[r2SCAN on r2SCAN+rVV10 geometries] clean amorphous Al2O3, surface Al atom (bonded to 5 O; 2.2 Å below the surface's top heavy atom) (remark: one small patch, and a learned potential made the glass): Bader atomic charge q(Al) in the electronic ground state = 2.49 e, Bader atomic charge q(Al) in the core-hole final state, hole charge counted = 2.93 e